{"compound": "orthorhombic Rb2TaNbO6", "space_group": "Imm2", "method": "GGA-PBEsol", "electron effective mass [m0]": 0.48}